Computed values

- Al5As2Sb3 (I-4m2): PET-OMAD-S+D3(BJ) (machine-learned potential) wavenumber of the lowest-lying optical phonon at the Brillouin zone centre (negative if imaginary) 52.54 1/cm, Tr(κ_L)/3 at room temperature 24.70 W/mK, κ_L perpendicular to c at room temperature 27.84 W/mK, κ_l,avg (300 K, no isotope scattering) 25.01 W/mK
- LaZn3In (I4mm): optB88-vdW elastic tensor component C33 98.27 GPa, elastic tensor component C44 41.06 GPa, ν (Hill average) 0.283, longitudinal sound speed in the polycrystalline material 4.093 km/s, polycrystalline transverse sound velocity 2.250 km/s, Debye characteristic temperature from elastic data 269.3 K
- Cd2SSe (I41/amd), (001) in-plane biaxial strain of -0.75%: LDA V/N 20.5 A^3/atom
- NaCrTiS4 (Cm), at 5 GPa: PBEsol maximum local spin moment 2.481 μB
- InGa2P3 (I-4m2), at a pressure of 2 GPa: LDA V/N 21.0 A^3/atom
- Mg6Pd2Ga (P-3m1): optB88-vdW electronic DOS in a window of about ±0.2 eV centered on the Fermi energy 0.295 states/eV per atom
- MgHgS2 (P3m1), ε_[1-100] = +0.75%, uniaxial: DD-RSH-CAM calculated direct gap E_g,dir 2.019 eV
- Cs2MoOF5 (I4mm): PBEsol0 wavenumber of the lowest-lying optical phonon at the Brillouin zone centre (negative if imaginary) 39.82 1/cm
- Ti5Nb (P6/mmm): HSE06 electronic DOS in a window of about ±0.4 eV centered on the Fermi energy 0.748 states/eV per atom, arithmetic mean of the Voigt and Reuss shear moduli 64.18 GPa, E_Hill 166.3 GPa, elastic tensor component C11 216.7 GPa, elastic tensor component C12 126.8 GPa, elastic tensor component C13 56.35 GPa
- Al2CS (P-4m2), at a pressure of 1.5 GPa: AK13 calculated direct gap E_g,dir 1.929 eV
- Sc2Pd2LiAu (Amm2): PET-MAD-S 1.6 (machine-learned potential) wavenumber of the lowest-lying optical phonon at the Brillouin zone centre (negative if imaginary) 38.32 1/cm
- In3GaP2Sb2 (Pmm2): PBEsol arithmetic mean of the Voigt and Reuss shear moduli 26.28 GPa, E_Hill 67.99 GPa, ν (Hill average) 0.294, H_V (empirical estimate) 3.968 GPa, longitudinal sound speed in the polycrystalline material 4.128 km/s, polycrystalline transverse sound velocity 2.231 km/s